We ran DFT-PBEsol on CsRb2KH4 in Cmmm and found that its incompressibility is 12 GPa.
We ran PET-OMat-S (machine-learned potential) on Sn₂Au₂Ca in P2₁/m, No. 11 and found that its incompressibility is 62 GPa.